DFT results

r2SCAN gives a Zn atom (bonded to 3 O; 2.37 Å from the defect) at an O vacancy (charge +2; the missing O was bonded to 1 In and 3 Zn; nearest metals In at 2.2 Å, Zn at 2.3 Å, Zn at 2.4 Å, Zn at 2.5 Å and Ga at 3.6 Å) in low-density a-InGaZnO₄ (ρ = 5.24 g/cm³) (remark: not checked against measurements; a learned potential made the glass; includes a lasting rearrangement of the glass; without the cell's charged background, about 0.2 eV higher per unit of positive charge; with the core hole its sign may differ) an initial-state Zn 1s binding-energy shift (relative to its element's mean in the defect-free film) of 0.42 eV and an initial-state Zn 1s binding-energy shift (relative to the same atom without the defect) of -0.03 eV. r2SCAN gives a Zn atom (with a share of the trapped electrons; neighbours O at 1.99, 2.04 and 2.05 Å; nearest metal Zn at 2.37 Å; 2.03 Å from the defect) at interstitial H (charge -1; as a hydroxyl; nearest metals Zn at 2.0 Å, Zn at 2.2 Å, Zn at 2.6 Å, In at 2.6 Å and Zn at 2.7 Å) in amorphous ternary oxide containing indium and zinc in a mole ratio of 1 to 3 (remark: not checked against measurements; a learned potential made the glass; it may ionize in a larger cell; metals trap two of the electrons, and in HSE06 such forms are almost never as stable as charge +1; without the cell's charged background, about 0.2 eV higher per unit of positive charge; with the core hole its sign may differ) an initial-state Zn 1s binding-energy shift (relative to its element's mean in the defect-free film) of 0.61 eV and an initial-state Zn 1s binding-energy shift (relative to the same atom without the defect) of 0.27 eV. r2SCAN gives a Zn atom (bonded to 4 O; 3.68 Å from the defect) at an O vacancy (charge 0; the missing O was bonded to 2 In and 1 Ga; nearest metals Ga at 1.5 Å, In at 1.8 Å, Zn at 3.2 Å, In at 3.3 Å and Zn at 3.4 Å) in amorphous mixed oxide of indium, gallium and zinc in the atomic proportions 5:1:6 (remark: not checked against measurements; a learned potential made the glass; includes a lasting rearrangement of the glass; with the core hole its sign may differ) an initial-state Zn 1s binding-energy shift (relative to its element's mean in the defect-free film) of -0.01 eV and an initial-state Zn 1s binding-energy shift (relative to the same atom without the defect) of -0.21 eV. r2SCAN gives a Zn atom (bonded to 4 O; 3.31 Å from the defect) at an O vacancy (charge 0; the missing O was bonded to 1 In and 2 Ga; nearest metals Ga at 1.4 Å, In at 1.7 Å, Ga at 2.9 Å, Zn at 3.3 Å and Ga at 3.4 Å) in amorphous In-Ga-Zn oxide (In:Ga:Zn = 1:2:1) (remark: not checked against measurements; a learned potential made the glass; with the core hole its sign may differ) an initial-state Zn 1s binding-energy shift (relative to its element's mean in the defect-free film) of 0.07 eV and an initial-state Zn 1s binding-energy shift (relative to the same atom without the defect) of 0.12 eV. r2SCAN predicts that a Zn atom (bonded to 5 O; 2.95 Å from the defect) at interstitial H (charge -1; as a hydroxyl; nearest metals In at 2.6 Å, In at 2.8 Å, Zn at 2.8 Å, In at 2.9 Å and Zn at 3.0 Å) in amorphous mixed oxide of indium, gallium and zinc in the atomic proportions 4:2:3 (remark: not checked against measurements; a learned potential made the glass; it may ionize in a larger cell; metals trap two of the electrons, and in HSE06 such forms are almost never as stable as charge +1; without the cell's charged background, about 0.2 eV higher per unit of positive charge; with the core hole its sign may differ) has an initial-state Zn 1s binding-energy shift (relative to its element's mean in the defect-free film) of -0.15 eV and an initial-state Zn 1s binding-energy shift (relative to the same atom without the defect) of -0.05 eV.